Task: estimate the r2SCAN+rVV10 result for SiH$_{3}$(NiPr$_{2}$)(ads) on clean Ir(111) (molecular adsorption, coverage 0.98 nm⁻²) (remark: at best metastable, as a reacted form is lower in r2SCAN+rVV10).
Answer: shortest adsorbate-surface H(ads)···Ir(surf) contact (non-bonded) 2.44 Å, maximum change in C–H bond length upon adsorption 0.017 Å and maximum change in Si–H bond length upon adsorption -0.012 Å